DFT results

monoclinic Cs₂H₄AsPO₈ [Pm, monoclinic] by B3LYP (remark: doubtful: it includes the strain energy of another functional's geometry) → enthalpy of mixing ΔH_mix from the P21/m end members CsH₂AsO₄ and CsH₂PO₄ 2.307 meV per atom